When NaAsS2 (monoclinic, P21/c) is measured, the density is 2.86 g/cm³ (directly measured density). With rev-vdW-DF2, we obtain for NaAsS2 (space group Cc) a ρ of 2.91 g/cm^3 and an energy relative to competing phases of -51 meV/atom.